When SiH3N(CH3)2* dissociation to SiH2N(CH3)2* + H* over Si-terminated HfSi(210) (lattice constants b < c < a) is calculated with harmonic transition-state theory on r²SCAN+rVV10//rev-vdW-DF2 (remark: the same calculation in rev-vdW-DF2 missed its lab check on barriers), the log10 k_fwd (s⁻¹) at 200 °C is 12.4, the log10 k_fwd (s⁻¹) at 300 °C is 12.6, the log10 k_fwd (s⁻¹) at 400 °C is 12.7, the log10 of the reverse rate coefficient in s⁻¹ per surface site at 300 °C, for unit coverages of the reacting species is 9.9 and the base-10 logarithm of the reactive sticking coefficient at 300 °C is 0.0. We ran HSE06 on r²SCAN geometries on an O atom (bonded to 2 In and 2 Ga; 2.71 Å from the defect) at an O vacancy (charge 0; the missing O was bonded to 1 In and 2 Ga; nearest metals Ga at 1.2 Å, In at 1.9 Å, Ga at 2.1 Å, Ga at 3.3 Å and Zn at 3.4 Å) in amorphous In-Ga-Zn oxide (In:Ga:Zn = 2:1:2) (remark: such values missed their lab check; a learned potential made the glass; it may ionize in a larger cell) and found that its ¹⁷O quadrupolar coupling constant C_Q is -3.00 MHz. When the gas-phase dissociative ionization e⁻ + YHEt2 → YEt2 + H⁺ + 2 e⁻ is calculated with B2GP-PLYP-D3(BJ)//ωB97X-D3(BJ) (remark: not checked against measurements), the thermodynamic threshold (T = 0 K) is 16.64 eV. We ran r²SCAN on r²SCAN+rVV10 geometries on a surface Si atom (bonded to 3 Si, and to B of the adsorbate; level with the adsorbate-free surface's top heavy atom) beside the adsorbed product of the step Si-H* + BCl3 → Si-BCl2* + HCl on Si(100)-(2×1) with two H atoms per dimer, one at each end (coverage = 0.85/nm2) (remark: the product may have lower forms) and found that its Si Bader charge (ground state) is 0.50 e and its net Bader charge of the core-ionized silicon atom, core-hole charge included is -1.14 e. When RuO(Me-amd)* decomposition to RuO* and Me-amd* on Ru(0001) (Me-amd: N,N'-dimethylacetamidinate) is calculated with harmonic transition-state theory on optB88-vdW//rev-vdW-DF2 (remark: the same calculation in rev-vdW-DF2 missed its lab check on barriers), the log10 k_fwd (s⁻¹) at 200 °C is 9.4, the log10 k_fwd (s⁻¹) at 300 °C is 10.3, the log10 k_fwd (s⁻¹) at 400 °C is 10.8 and the log10 of the reverse rate coefficient in s⁻¹ per surface site at 300 °C, for unit coverages of the reacting species is 9.1. When gaseous Co2(C8H12O)(CO)6 (C8H12O has SMILES C#CC1(O)CCCCC1) (from the crystal with space group P-1, 4 formula units per primitive cell) is calculated with r²SCAN on an unrelaxed geometry taken from a crystal, the energy of the S = 1 state relative to the S = 0 state is 165 kJ/mol, the energy of the S = 2 state relative to the S = 0 state is 464 kJ/mol, the energy of the S = 3 state relative to the S = 0 state is 813 kJ/mol, the energy of the S = 4 state relative to the S = 0 state is 1182 kJ/mol and the energy of the S = 5 state relative to the S = 0 state is 1540 kJ/mol. When adsorbed SiH3F on the Ni-terminated (100) surface of δ-Ni2Si (axis convention b < a < c) is calculated with optB88-vdW//rev-vdW-DF2 (remark: the same calculation in rev-vdW-DF2 missed its lab check), the adsorption energy E_ads (negative = bound) is -1.65 eV and the formation energy referenced to gas-phase HF, SiH4 and H2 is -2.81 eV. We ran HSE06 on r²SCAN geometries on an H atom (of a hydroxyl; nearest O at 0.980 and 1.80 Å; its O has Zn at 2.01 Å (which has 4 O), Ga at 2.19 Å (5 O), In at 2.21 Å (6 O)) at interstitial H (charge +1; as a hydroxyl; nearest metals Zn at 2.3 Å, In at 2.3 Å, Zn at 2.4 Å, Ga at 2.7 Å and Zn at 3.0 Å) in a-In–Ga–Zn–O with cation ratio In:Ga:Zn = 2:1:3 (remark: such values missed their lab check, which had only other elements; a learned potential made the glass) and found that its ²H quadrupole coupling constant C_Q is 0.254 MHz and its η_Q is 0.05. We ran r²SCAN+rVV10 on pyridine adsorbed on fluorinated bixbyite Y2O3(111), with 3.1 bridging F per nm² (coverage 0.52 per nm², intact) and found that its d_min(N_ads-Y_surf) is 2.66 Å. When Mo_Ru in a-Ru50Zr50 (avg. over sites) is calculated with PBEsol on r²SCAN geometries (remark: not checked against measurements; a learned potential made the glass; some hops differ from the host atom's; sites were chosen for an easy hop of the host's atom), the impurity–vacancy binding energy with a neighboring V_Ru (positive values mean attraction) is -0.09 eV. We ran PBEsol ΔSCF on r²SCAN+rVV10 geometries on a Cl atom (bonded to Al; accepting 2 H bonds from N) of intact adsorbed AlMe2Cl on β-Si3N4 (0001) facet functionalized with NH2 at 6.0/nm² and NH at 6.0/nm² (coverage = 0.67/nm2) (remark: not checked against measurements) and found that its core-level Cl 2p3/2 binding-energy shift (relative to Cl bonded to Al in gaseous AlMe2Cl) is -2.75 eV. We ran HSE on (La, Ta) co-doped monoclinic Hf0.5Zr0.5O2 (P21/c) with 6.25% La and 6.25% Ta on the cation sites (cell and ions relaxed to zero stress, single Hf14Zr14La2Ta2O64 SQS cell) and found that its ε_r^S (static, mean) is 20.0, its lowest eigenvalue of the clamped static dielectric tensor is 16.5, its intermediate principal static dielectric constant at constant strain is 20.6 and its largest principal static ε_r at constant strain is 22.8. We ran ωB97X-D3(BJ) on gaseous Mo(MeCp)(CO)2(NO)⁻ (doublet, anion of: dicarbonyl(methylcyclopentadienyl)(nitrosyl)molybdenum) and found that its sum of the C and O Hirshfeld spin populations in each carbonyl ligand is 0.04 and its Hirshfeld spin population on the nitrosyl ligand is 0.93. When a Ga atom (bonded to 4 O; 3.76 Å from the defect) at interstitial H (charge +1; as a hydroxyl; nearest metals Zn at 2.3 Å, Zn at 2.4 Å, In at 2.5 Å, Ga at 2.7 Å and Ga at 3.4 Å) in amorphous InGaZnO4 of low density (5.53 g/cm³) is calculated with r²SCAN (remark: not checked against measurements; a learned potential made the glass; without the cell's charged background, about 0.2 eV higher per unit of positive charge; with the core hole its sign may differ), the Ga 1s BE shift (initial state only) vs. mean Ga BE of the defect-free film is -0.04 eV and the initial-state chemical shift of the Ga 1s XPS binding energy from the same atom's defect-free value is 0.09 eV. When CH3CH2CHC* dissociation to CH3CHCHC* + H* over Si-terminated TiSi(210) (lattice constants b < c < a) is calculated with harmonic transition-state theory on rev-vdW-DF2 (remark: this method missed its lab check on barriers), the log10 k_fwd (s⁻¹) at 200 °C is 9.6, the log10 k_fwd (s⁻¹) at 300 °C is 10.1, the log10 k_fwd (s⁻¹) at 400 °C is 10.5 and the log10 of the reverse rate coefficient in s⁻¹ per surface site at 300 °C, for unit coverages of the reacting species is 9.3. When zinc substituting for beryllium in wurtzite BeO in P63mc (charge state q = 0) is calculated with HSE, the Zn–O interatomic distance (3 closest O neighbours) is 1.87 Å, the Zn–O bond-stretching stiffness for each of the 3 O atoms closest to Zn is 13.0 eV/Å², the separation between zinc and its 4th closest neighboring oxygen atom is 1.87 Å and the Zn–O stretching force constant for the 4th nearest O atom is 12.0 eV/Å².